First-principles data

Q: What does DFT-HSE06 give for amorphous Si51Mg33Y16 oxide (remark: a learned potential made the glass)?
A: The computed band gap (tail states included) is 5.60 eV.

Task: estimate the r2SCAN+rVV10 result for melt-quenched amorphous antimony-tellurium-sulfur (40 at.% Sb, 45 at.% Te and 15 at.% S) (remark: a learned potential made the glass).
Answer: density 5.490 g cm⁻³, Young's modulus (Y) 19.5 GPa, average coordination number 2.57, mean bond length ⟨d⟩ 2.805 angstrom and formation energy -0.0481 eV/atom

Task: estimate the r2SCAN+rVV10 result for amorphous Si81B19 oxynitride with 37% N (remark: a learned potential made the glass).
Answer: density 2.407 g cm⁻³, Young's modulus (Y) 104 GPa, average cation coordination number 3.78, mean bond length ⟨d⟩ 1.635 angstrom and formation energy -2.08 eV/atom

Q: What does r2SCAN+D3 give for melt-quenched amorphous germanium-tellurium-selenium (22 at.% Ge, 33.5 at.% Te and 44.5 at.% Se) (remark: a learned potential made the glass)?
A: The formation energy is -0.0660 eV/atom.

Task: estimate the r2SCAN+rVV10 result for melt-quenched amorphous Hf-La-Al-O (cation ratio Hf:La:Al = 62:28:10) (remark: a learned potential made the glass).
Answer: density 8.040 g cm⁻³, Young's modulus (Y) 123 GPa, average cation coordination number 6.39, mean bond length ⟨d⟩ 2.211 angstrom and formation energy -3.71 eV/atom

Task: estimate the DFT-r2SCAN result for melt-quenched amorphous Y$_{26.6}$Zr$_{13.7}$O$_{44.8}$N$_{14.9}$ (remark: a learned potential made the glass).
Answer: static relative permittivity ε$_{r}$ 21.3

Task: estimate the DFT-r2SCAN result for melt-quenched amorphous Si$_{24.2}$Sr$_{8.1}$Y$_{3.5}$Zr$_{2.7}$O$_{51.2}$N$_{10.5}$ (remark: a learned potential made the glass).
Answer: static relative permittivity ε$_{r}$ 9.35

Q: What does DFT-r2SCAN give for melt-quenched amorphous In-Ge-Sn-O (cation ratio In:Ge:Sn = 45:30:25) (remark: a learned potential made the glass)?
A: The static relative permittivity ε$_{r}$ is 13.3.

Q: What does r2SCAN+rVV10 give for amorphous Sb48Ga8Te44 (remark: a learned potential made the glass)?
A: The density is 5.864 g cm⁻³, the Young's modulus (Y) is 25.7 GPa, the average coordination number is 2.85, the mean bond length ⟨d⟩ is 2.847 angstrom and the formation energy is -0.0231 eV/atom.

Task: estimate the r2SCAN with HSE06's shift result for amorphous Si67Mg28Al5 oxide (remark: a learned potential made the glass).
Answer: computed optical band gap E$_{g}$ from the Tauc plot 6.36 eV and RI at 633 nm 1.543

Q: What does r2SCAN with HSE06's shift give for amorphous Zn46Ga23In17W14 oxide (remark: a learned potential made the glass)?
A: The RI at 633 nm is 2.008.

Q: What does r2SCAN+D3 give for melt-quenched amorphous germanium-arsenic-tellurium-selenium (18 at.% Ge, 42 at.% As, 32.8 at.% Te and 7.2 at.% Se) (remark: a learned potential made the glass)?
A: The formation energy is 0.0715 eV/atom.

Q: What does r2SCAN with HSE06's shift give for melt-quenched amorphous indium-arsenic-phosphorus-selenium (8 at.% In, 10 at.% As, 7 at.% P and 75 at.% Se) (remark: a learned potential made the glass)?
A: The RI at 1550 nm is 2.750.

Task: estimate the DFT-r2SCAN result for melt-quenched amorphous IGZO (Zn:Ga:In = 46:30:24) (remark: a learned potential made the glass).
Answer: static relative permittivity ε$_{r}$ 13.6

Q: What does r2SCAN with HSE06's shift give for melt-quenched amorphous germanium-selenium (48 at.% Ge and 52 at.% Se) (remark: a learned potential made the glass; this method failed a lab check: Tauc gap, between like materials)?
A: The computed optical band gap E$_{g}$ from the Tauc plot is 0.978 eV.

Q: What does DFT-r2SCAN give for melt-quenched amorphous Si$_{25.6}$Mg$_{16.4}$O$_{38.9}$N$_{19.1}$ (remark: a learned potential made the glass)?
A: The formation energy is -2.251 eV/atom.

Q: What does r2SCAN with HSE06's shift give for amorphous Sb40Ge8Se52 (remark: a learned potential made the glass)?
A: The RI at 1550 nm is 3.655.

Task: estimate the r2SCAN with HSE06's shift result for amorphous Si64N36 at 2.550 g/cm³ (remark: a learned potential made the glass; this method failed a lab check: refractive index).
Answer: RI at 633 nm 3.166

Q: What does r2SCAN+rVV10 give for melt-quenched amorphous Al$_{16}$Si$_{13.1}$B$_{6.7}$Mg$_{6.3}$O$_{40.5}$N$_{17.4}$ (remark: a learned potential made the glass)?
A: The mean bond length ⟨d⟩ is 1.769 angstrom and the formation energy is -2.40 eV/atom.

Task: estimate the DFT-r2SCAN result for melt-quenched amorphous germanium-silicon-arsenic-selenium (19 at.% Ge, 22 at.% Si, 7 at.% As and 52 at.% Se) (remark: a learned potential made the glass).
Answer: static relative permittivity ε$_{r}$ 10.3

Task: estimate the r2SCAN+rVV10 result for melt-quenched amorphous Pb-doped HfO$_{2}$ (15 cation % Pb) (remark: a learned potential made the glass).
Answer: density 9.168 g cm⁻³, Young's modulus (Y) 120 GPa, average cation coordination number 6.16, mean bond length ⟨d⟩ 2.169 angstrom and formation energy -3.44 eV/atom

Task: estimate the DFT-r2SCAN result for melt-quenched amorphous Si$_{35.1}$Al$_{3.5}$O$_{33.8}$N$_{27.7}$ (remark: a learned potential made the glass).
Answer: static relative permittivity ε$_{r}$ 5.84

Task: estimate the r2SCAN+rVV10 result for melt-quenched amorphous IGTO (Sn:Ga:In = 79:13:8) (remark: a learned potential made the glass).
Answer: density 6.526 g cm⁻³, Young's modulus (Y) 131 GPa, average cation coordination number 5.83, mean bond length ⟨d⟩ 2.061 angstrom and formation energy -1.78 eV/atom

Q: What does r2SCAN+rVV10 give for melt-quenched amorphous Ti-Zr-Ta-Te-O (cation ratio Ti:Zr:Ta:Te = 22:16:11:51) (remark: a learned potential made the glass)?
A: The density is 5.412 g cm⁻³, the Young's modulus (Y) is 70.4 GPa, the average cation coordination number is 4.97, the mean bond length ⟨d⟩ is 1.989 angstrom and the formation energy is -2.21 eV/atom.